Calculated properties

Ra₃ZnTe₄ (Pnma, No. 62) was studied in r²SCAN+rVV10, where its enthalpy of formation equals -1.55 eV/atom.
NiCuC (P3̄m1, No. 164) was studied in r2SCAN, where its enthalpy of formation equals 0.23 eV/atom.
Within r2SCAN, Y₂ZnSe₄ (Fd3̄m, No. 227) is found to have an enthalpy of formation of -1.76 eV/atom.
Pa₂Ni₉P (Immm, No. 71) was studied in r2SCAN, where its enthalpy of formation equals -0.50 eV/atom.
Within r²SCAN+rVV10, Ga₈BiAs₇ (F4̄3m, No. 216) is found to have an enthalpy of formation of -0.35 eV/atom.
Within r²SCAN+rVV10, delafossite CuAlO₂ (R3̄m, No. 166) is found to have an enthalpy of formation of -2.33 eV/atom.
Cs2HgTe (Fm-3m) was studied in r²SCAN+rVV10, where its enthalpy of formation equals -0.94 eV/atom.
Ba₄Ga₆As₁₂Te (I4̄3m, No. 217) was studied in r²SCAN+rVV10, where its enthalpy of formation equals -0.61 eV/atom.
Ca2Ni2O5 (Pbam) was studied in r2SCAN, where its enthalpy of formation equals -1.99 eV/atom.
Rb2CuNbTe4 (Fddd) was studied in r²SCAN+rVV10, where its enthalpy of formation equals -0.77 eV/atom.
ZnSCl2 (C2) was studied in PBE0, where its enthalpy of formation equals -0.99 eV/atom.
Within r²SCAN+rVV10, InTe₂ (P3̄m1, No. 164) is found to have an enthalpy of formation of -0.24 eV/atom.
Ta₂AuN (P3̄m1, No. 164) was studied in r2SCAN, where its enthalpy of formation equals -0.63 eV/atom.
Cu2CdGe3S8 (P1) was studied in r2SCAN, where its enthalpy of formation equals -0.42 eV/atom.
Within r2SCAN, BaMgO₂ (Cmcm, No. 63) is found to have an enthalpy of formation of -2.79 eV/atom.
Within HSEsol, ordered Bi₂Se₂.₅S₀.₅ (C2/m, No. 12) is found to have an enthalpy of formation of -0.31 eV/atom.
Mg₃Ga₁₀As₁₂ (P3m1, No. 156) was studied in r2SCAN, where its enthalpy of formation equals -0.48 eV/atom.
Rb2Sc2HfO6 (P63/mcm) was studied in r2SCAN, where its enthalpy of formation equals -3.19 eV/atom.
Within r2SCAN, RhPdGa2 (P4/mmm) is found to have an enthalpy of formation of -0.60 eV/atom.
Within r2SCAN, MgWN₂ (P3₁, No. 144) is found to have an enthalpy of formation of -0.86 eV/atom.
NaMnW₂O₈ (P1̄, No. 2) was studied in r2SCAN, where its enthalpy of formation equals -2.26 eV/atom.
Within r2SCAN, RbHf₂Zr₂N₅ (R3m, No. 160) is found to have an enthalpy of formation of -1.70 eV/atom.
Within r2SCAN, Co₇Ge (Pmm2, No. 25) is found to have an enthalpy of formation of 0.03 eV/atom.
BaTh₂W₆Si₆C₃ (P4/mmm, No. 123) was studied in r2SCAN, where its enthalpy of formation equals -0.23 eV/atom.
CaFeGeSb₂(PO₄)₆ (R3, No. 146) was studied in r²SCAN+U, where its enthalpy of formation equals -2.29 eV/atom.
HgZn6BeTe8 (P-42m) was studied in r²SCAN+rVV10, where its enthalpy of formation equals -0.47 eV/atom.
As measured, TiO2 (phase not stated) has a formation enthalpy of -944.7 kJ/mol, or -3.264 eV/atom (298 K). TiO₂ (C2/m, No. 12) was studied in r2SCAN, where its enthalpy of formation equals -3.31 eV/atom.
NiInTe₄ (P2/m, No. 10) was studied in r²SCAN+rVV10, where its enthalpy of formation equals -0.20 eV/atom.
Within LAK, Mg₇Be₇Al₃Si₁₆P₃₁ (P1, No. 1) is found to have an enthalpy of formation of -0.38 eV/atom.
Within r2SCAN, SrRh₂O₄ (Pnma, No. 62) is found to have an enthalpy of formation of -1.60 eV/atom.
Within r²SCAN+rVV10, SrBiMgSbO₆ (R3, No. 146) is found to have an enthalpy of formation of -2.27 eV/atom.
Nb₂VRe (P4/mmm, No. 123) (nonmagnetic calculation) was studied in r2SCAN, where its enthalpy of formation equals -0.21 eV/atom.